Calculated properties

1. amorphous InGaZnO4 of low density (4.75 g/cm³), O atom (bonded to 1 In, 1 Ga and 1 Zn; 3.86 Å from the defect) at interstitial H (charge -1; as H on metal; nearest metals Ga at 1.6 Å, Zn at 2.4 Å, Ga at 3.3 Å, Zn at 3.4 Å and Zn at 3.5 Å): r²SCAN (remark: not checked against measurements; a learned potential made the glass; usually not the lowest form at this charge; without the cell's charged background, about 0.2 eV higher per unit of positive charge; with the core hole its sign may differ) initial-state O 1s binding-energy shift (relative to its element's mean in the defect-free film) -0.15 eV, initial-state O 1s binding-energy shift (relative to the same atom without the defect) -0.06 eV